First-principles data

| Compound | Space group | System | Theory | Remark | Result |
|---|---|---|---|---|---|
| cubic ZrNH | F-43m | - | r2SCAN meta-GGA | - | shear modulus (Hill average) 109.2 GPa; Young's modulus (Hill average) 277.9 GPa; elastic constant C11 366.1 GPa; elastic constant C12 121.5 GPa; elastic constant C44 101.3 GPa |
| LuGaO3 | R-3c | - | GGA-PBEsol | doubtful | hole mass (harmonic mean over directions) 1.076 m_e |
| monoclinic BaBi2O4 | C2/m | under an applied pressure of 6 GPa | HSE06+D3(BJ) | - | lowest optical phonon at the zone centre (negative if imaginary) 44.73 cm⁻¹ |
| monoclinic RuGe2 | C2/m | - | HSE06 hybrid DFT | - | volume 15.3 Å³/atom |
| hexagonal LiTaTe2 | P63/mmc | - | PET-OMat-S (machine-learned potential) | - | shear modulus (Hill average) 36.20 GPa; Young's modulus (Hill average) 87.37 GPa; elastic constant C11 102.4 GPa; elastic constant C12 27.57 GPa; elastic constant C13 29.28 GPa; elastic constant C33 74.18 GPa |
| orthorhombic ordered Mg0.8Zn0.2S0.4Se0.6 | Imm2 | -0.75% biaxial strain parallel to (001) | GGA-PBEsol | without LO-TO splitting | top optical phonon 365 cm-1 |
| tetragonal PdInSn | P42/mmc | - | HSE06 hybrid DFT | - | lowest optical phonon at the zone centre (negative if imaginary) 79.98 cm⁻¹ |
| K6B2As3P | P1 | - | GGA-PBEsol | - | mean electronic relative permittivity 4.761; long-wavelength refractive index (mean over directions) 2.182 |
| hexagonal NaZnAs | P-6m2 | - | PBEsol+D3(BJ) | - | energy of formation -0.31 eV/atom |
| Pd3AuZn4 | P4/mmm | - | PET-MAD-S 1.6 (machine-learned potential) | - | shear modulus (Hill average) 29.79 GPa; Young's modulus (Hill average) 82.81 GPa; elastic constant C11 153.4 GPa; elastic constant C12 101.7 GPa; elastic constant C13 122.0 GPa; elastic constant C33 129.2 GPa |
| monoclinic InAlBP3 | Cm | +2.4% [010] uniaxial strain, lateral dimensions fixed | GGA-PBEsol | - | energy relative to the unstrained cell 4.936 meV/atom; uniaxial stress, positive in tension 3.538 GPa |
| hexagonal Ba2PdCuP2 | P-6m2 | - | DFT-LDA | - | computed band gap 0.00 eV |